Simulation summary

At the r2SCAN level, β-Ga2O3 (C2/m) with P on 8.33% of the Ga sites (3.2×10²¹ cm⁻³) (periodic array of neutral dopants, site beside 4 O, at the undoped r2SCAN lattice, site symmetry m) (remark: not checked against measurements; another form is close in energy, and other methods may prefer it) shows a mean nearest-neighbor distance of P of 1.992 Å, a shortest nearest-neighbor distance of P of 1.568 Å, a longest nearest-neighbor distance of P of 3.146 Å, a displacement of P from the lattice site of 1.08 Å, a mean nearest-neighbor distance of the replaced atom in the undoped host of 1.847 Å and a mean linear lattice strain if the cell were freed of 0.227 %.